crystal, space group, system, method, remark, result
MgFeF4, -, "film, in (100) orientation,, film thickness ca. 10 Å, Miller indices {110} in the underlying tetragonal lattice, H substitution at the outermost F positions", r2SCAN, -, ionization energy 4.67 eV
Na3Sc3Ag6As4P2, P321, "neutral Ag antisite on the As site (next to 6 Ag and 3 Na), simulation box of 36 atoms", LDA, doubtful, total spin moment ms of the cell 0.000 μ_B; largest atomic spin magnetic moment 0.000 μ_B
CuInSSe, R3m, "(11-20)-oriented surface, 8.0 Å thick", HSE06, -, CBM depth below vacuum 4.22 eV
monoclinic sodium hydroxide, -, "(010)-oriented surface, 5.1 Å thick", r2SCAN, -, theoretical lowest direct band-gap energy E_dir 3.086 eV
SrPbBr2I2, C2/m, "sheet, 1 layer", PBE+D3(BJ), -, CBM depth below vacuum 3.78 eV
KScO2, R-3m, "(11-20)-oriented surface, 9.6 Å thick", r2SCAN, -, theoretical band gap Eg 3.22 eV
MgZnGe2O6, R3, "neutral Zn-on-Ge antisite (site 2 of 2), 40-atom cell, from the pure elements", LDA, doubtful: it includes the strain energy of another functional's geometry, E_f 4.14 eV
ZrTiN, Pmn21, -, PBE, -, lattice constant a 3.176 Å; lattice parameter b 5.202 Å; cell parameter along the c axis 5.201 Å; mass density 5.916 g/cc; mean nearest-neighbour distance 2.152 Å; minimum interatomic distance 2.100 Å
titanium arsenide, P63/mmc, "(11-20)-oriented surface, 5.4 Å thick", PBEsol, -, workfunction 4.35 eV
CoPtNi, P3m1, -, PET-OMat-S (machine-learned potential), -, Hill-averaged shear modulus GH 97.24 GPa; aggregate Young's modulus Y (VRH) 252.4 GPa; second-order elastic constant C11 376.4 GPa; second-order elastic constant C12 149.8 GPa; second-order elastic constant C13 115.7 GPa; second-order elastic constant C33 360.3 GPa
hexagonal Gd2O3, P-3m1, "(0001) surface, 11.5 Å film", rigid-ion Morse (force field), -, surface energy γ 0.55 J m⁻²
antifluorite diiridium phosphide, -, "neutral O interstitial, simulation box of 24 atoms", PBE, -, density of states within about 0.4 eV of the Fermi energy 0.390 states/eV per atom
BiSbTe3, P2/m, -, PET-MAD-S 1.6+D3(BJ) (machine-learned potential), -, average volume per atom 34.0 Å³ per atom
ordered Mg0.5Zn0.5O, P3m1, "(11-20)-oriented surface, 4.9 Å thick", PBE, -, CBM depth below vacuum 3.18 eV
SrGaAlTe4, I222, "substitutional Cs impurity at the Sr site, on 1 of 4 sublattice sites", PBE, -, substitutional energy 2.18 eV
ordered Al0.75Ga0.25N, P-43m, -, PBEsol+D3(BJ)-ATM, -, average high-frequency dielectric constant 4.893
TaW, Cmmm, "(010)-oriented surface, 4.6 Å thick", PBE, -, surface energy γ 2.73 J m⁻²
Ge2CSi5, Pm, -, GFN1-xTB (tight binding), -, average volume per atom 19.5 Å³ per atom
YAl4N5, I4/m, -, PBEsol, -, hole effective mass (harmonic mean over directions) 0.463 m0
Sr2RuNbO6, I4/m, "(100) surface, 11.1 Å film", PBEsol, -, mean nearest-neighbour distance 2.049 Å; extent of the slab's atomic coordinates along the surface normal 10.55 Å; minimum interatomic distance 1.844 Å
ordered AlP0.5As0.5, R3m, "substitutional Bi impurity at the As site, on 1 of 13 sublattice sites", MACE-MPA-0+D3(BJ) (machine-learned potential), -, substitutional energy 1.78 eV
Sc2Ge2S5, -, two-dimensional structure, rev-vdW-DF2, -, theoretical maximum bandgap in the neighbourhood of the Fermi energy 1.159 eV; theoretical occupied-unoccupied gap 1.159 eV
ordered InSe0.5S0.5, R3m, -, PET-OMAD-S+D3(BJ) (machine-learned potential), -, K0 36 GPa
rutile germanium oxide, -, "substitutional Fe impurity at the Ge site, on 1 of 8 sublattice sites", r2SCAN+rVV10, -, total spin moment ms of the cell 2 μ_B; largest atomic spin magnetic moment 1.732 μ_B